Calculated properties

| Compound | Space group | Case | Theory | Result |
|---|---|---|---|---|
| Ag2InGaO4 | P-3m1 | neutral O vacancy, O-rich | DFT-r2SCAN | energy of formation 3.45 eV |
| InTi5N4 | P63/mmc | - | DFT-r2SCAN | enthalpy of formation -1.65 eV/atom |
| BaNd2NiO5 | Immm | - | DFT-HSE06 | enthalpy of formation -2.84 eV/atom |
| TaIrSi | Pnma | (210) surface plane | BEEF-vdW, on RPBE's structures | BEEF-vdW hydrogen adsorption energy E_ads -0.50 eV |
| Cu2Zn | P-3m1 | (01-11) surface | r2SCAN+rVV10 | surface formation energy 1.51 J m⁻² |
| Ti3SiC2 | P63/mmc | (10-10) surface | DFT-r2SCAN | DFT-r2SCAN adsorption energy of atomic fluorine -1.848 eV |
| Nb3W2Mo4 | P-3m1 | (0001) surface plane | RPBE | non-dissociative CO adsorption energy with the RPBE functional -1.88 eV |
| SrLa2Al2O7 | Cmcm | - | DFT-r2SCAN | net spin moment 0.00 μ_B/atom |
| wurtzite-stannite Cu2CdSiSe4 | - | F_i defect | r2SCAN, against HSE06's band edges | donor level below the CBM 1.47 eV; E_A − E_V 0.10 eV; ionization energy of the deepest defect level, measured from the nearer band edge 0.10 eV |
| Cu2CdSiTeS3 | Cm | - | DD-r2SCANH with spin-orbit coupling | theoretical electronic band gap 1.83 eV |
| Tc5Si3 | I4/mcm | (110) surface | DFT-PBEsol | surface formation energy 2.49 J m⁻² |
| Ti4CN2 | Cmcm | (023) surface | DFT-r2SCAN | WF 3.58 eV |
| In31RhTe16S32 | P1 | - | r2SCAN+rVV10 | theoretical electronic band gap 0.66 eV |
| Cu16Cd8Si8TeSe24S7 | Cm | - | r2SCANh | net spin moment 0.00 μ_B/atom |
| Sr3La(CN2)2F5 | Cm | - | DFT-r2SCAN | modulus of rigidity (G) 31 GPa; elastic modulus (E) 83 GPa |
| ScPd15Cu4 | P4/mmm | - | DFT-r2SCAN | cell volume per atom 14.4 Å³/atom |